DFT results

## the reaction H2* + O* → OH* + H* on Ru(0001)
RPBE//rev-vdW-DF2 results
activation barrier with respect to the separately adsorbed reactants: 1.08 eV

## the reaction Al(CH3)3Cl* + MoO2Cl* → Al(CH3)2Cl* + MoO2(CH3)Cl* on Mo(110)
RPBE//rev-vdW-DF2 results
remark: a pose with a barely broken bond is lower; a lower minimum lies just before the saddle; only an estimate, as no saddle converged; further bonds break past the saddle
activation barrier with respect to the separately adsorbed reactants: 1.10 eV